La12Fe6Bi (Im-3, #204) by r²SCAN → NN Fe–Fe separation 2.24 Å, first-neighbor distance r(La–Fe) 2.86 Å, first-neighbor distance r(La–Bi) 3.76 Å
VWB3 (Cmcm, #63) by r²SCAN → NN B–B separation 1.72 Å, first-neighbor distance r(W–B) 2.28 Å, first-neighbor distance r(V–B) 2.31 Å
La3BiCu2O8 (P4mm) by r²SCAN → first-neighbor distance r(Cu–O) 1.99 Å, first-neighbor distance r(Bi–O) 2.31 Å, first-neighbor distance r(La–O) 2.34 Å
CsPbCuF6 (C2/m, #12) by r2SCAN+U → first-neighbor distance r(Cu–F) 1.86 Å, first-neighbor distance r(Pb–F) 2.07 Å, first-neighbor distance r(Cs–F) 2.97 Å
YRu4P2 (P42/mnm, #136) by r²SCAN → first-neighbor distance r(Ru–P) 2.37 Å, first-neighbor distance r(Y–P) 2.89 Å
Rb6Br5F (C2/m) by r2SCAN+rVV10 → first-neighbor distance r(Rb–F) 3.01 Å, first-neighbor distance r(Rb–Br) 3.32 Å
Sc3RuRh2Si3 (Amm2, #38) by r²SCAN → first-neighbor distance r(Rh–Si) 2.45 Å, first-neighbor distance r(Ru–Si) 2.45 Å, first-neighbor distance r(Sc–Si) 2.71 Å
Ag2GeSbTe4 (P2/m, #10) by r2SCAN+rVV10 → first-neighbor distance r(Ag–Te) 2.92 Å, first-neighbor distance r(Ge–Te) 2.96 Å, first-neighbor distance r(Sb–Te) 3.03 Å
MgCoRhSn (F-43m, #216) by r²SCAN → first-neighbor distance r(Co–Sn) 2.70 Å, first-neighbor distance r(Mg–Co) 2.70 Å, first-neighbor distance r(Mg–Rh) 2.70 Å
LaYFe2Ge4 (Pm, #6) by r²SCAN → first-neighbor distance r(Fe–Ge) 2.31 Å, first-neighbor distance r(Y–Ge) 3.05 Å, first-neighbor distance r(La–Ge) 3.13 Å
La5PtSe4 (I4/mmm, #139) by r2SCAN+rVV10 → first-neighbor distance r(La–Pt) 2.96 Å, first-neighbor distance r(La–Se) 3.04 Å
Y6ZnIn5 (Cmmm) by r²SCAN → first-neighbor distance r(Y–Zn) 3.17 Å, first-neighbor distance r(Y–In) 3.19 Å
Sc10Sn4N3 (I4/mmm) by r²SCAN → first-neighbor distance r(Sc–N) 2.21 Å, first-neighbor distance r(Sc–Sn) 3.02 Å
Sr2MgNbO6 (Fm-3m) by r²SCAN → first-neighbor distance r(Nb–O) 1.97 Å, first-neighbor distance r(Mg–O) 2.03 Å, first-neighbor distance r(Sr–O) 2.83 Å
CsGdS4 (P4/nbm, #125) by r2SCAN+rVV10 → NN S–S separation 2.10 Å, first-neighbor distance r(Gd–S) 2.87 Å, first-neighbor distance r(Cs–S) 3.57 Å
SrIn2TiF8 (P2/m, #10) by r2SCAN+U+rVV10 → first-neighbor distance r(Ti–F) 1.84 Å, first-neighbor distance r(Sr–F) 2.44 Å, first-neighbor distance r(In–F) 2.50 Å